{"compound": "Na4ZrCO6", "space_group": "C2", "system": "(010) biaxial strain, ε = +3%", "method": "PBE", "remark": "doubtful", "mh* (harmonic average over directions) [mₑ]": 6.022}
{"compound": "Sr2ZrSnO6", "space_group": "Amm2", "method": "PBE0", "calculated E_gap [eV]": 5.09}
{"compound": "NaAu2Ni2P4", "space_group": "P-3m1", "method": "PET-OMat-S (machine-learned potential)", "remark": "without LO-TO splitting", "ω_max(Γ) [cm⁻¹]": 474}
{"compound": "GaN", "system": "+2.4% axial strain along [1-100] at fixed cross-section", "method": "optB88-vdW", "minimum optical phonon frequency ω_min at the Γ point (imaginary modes negative) [cm⁻¹]": 125.3}
{"compound": "Ca2Bi2Se5", "space_group": "P-3m1", "method": "rev-vdW-DF2", "mh* (harmonic average over directions) [mₑ]": 0.365}
{"compound": "Ge2AlTaO6", "space_group": "P4/mmm", "method": "PBE", "calculated E_gap [eV]": 1.21}
{"compound": "MnFePt6", "space_group": "Fm-3m", "method": "r²SCAN", "magnetic moment per atom [μ_B/atom]": 1.18}
{"compound": "SiGe", "space_group": "P3m1", "system": "+2% uniaxial strain along [0001], other dimensions held", "method": "PBEsol", "minimum optical phonon frequency ω_min at the Γ point (imaginary modes negative) [cm⁻¹]": 64.56}